First-principles data

| Compound | Symmetry | Method | Density of states effective mass for electrons [m₀] | CB effective density of states at 300 K [per cm³] | Energy separation to the next conduction band of the same spin [eV] | Hole effective mass m$_{h}$* [m₀] | Valence-band density-of-states effective mass [m₀] | 300 K effective density of valence-band states N$_{V}$ [per cm³] |
|---|---|---|---|---|---|---|---|---|
| trigonal CrCmPoO$_{6}$ | P$\bar{3}$1c, #163 | DFT-r2SCAN | 2.7 | 1.1e+20 | 0.06 | 2.1 | 3.3 | 1.5e+20 |